First-principles data

| Formula | Symmetry | Method | Hg–neighbour distance averaged over the 6 closest atoms [angstrom] | Zn–neighbour distance averaged over the 6 closest atoms [angstrom] |
|---|---|---|---|---|
| MgZnHgCl6 | Cm | r2SCAN+D3(BJ) | 2.667 | 2.477 |